* Ca2ZnCoSi4O12 (No. 5): rVV10+U (remark: doubtful: it includes the strain energy of another functional's geometry) energy of mixing from CaCoSi2O6 and CaZnSi2O6 in the C2/c structure 2.721 meV/atom